DFT results

compound	space group	functional	remark	formation energy [eV atom⁻¹]
Cu2SOH2	Pmn21	PBEsol	-	-0.32
cubic MgPtCuGa	F-43m	MS2	doubtful: it includes the strain energy of another functional's geometry	-0.47
LaZnSn2Si	I4mm	PBEsol	-	-0.30
tetragonal ZrW3Ge2	I4mm	PBEsol	-	-0.06
LaMg4Ge3	P4/mmm	LDA	-	-0.45
orthorhombic NbVAu8	Cmmm	LDA	doubtful: it includes the strain energy of another functional's geometry	-0.03
monoclinic In2BNP2	Cm	HSE06	-	-0.10
monoclinic Ag3InGa2Te6	C2	PBEsol	-	-0.20
TaTi2SiC4	P3m1	LDA	doubtful: it includes the strain energy of another functional's geometry	-0.05
IrCu2Al	P2/m	PBEsol	-	-0.31
trigonal Hf2MoSiC4	P3m1	optB88-vdW	-	-0.06
monoclinic SnSi6C	Pm	r²SCAN+SOC	-	0.25